Formula	Space group	Theory	N(E) within ~0.4 eV of EF [states/eV per atom]
Hf2Ru2AsP	P-6	DFT-LDA	0.472
SrSi2	P-3m1, #164	DFT (PBEsol)	0.257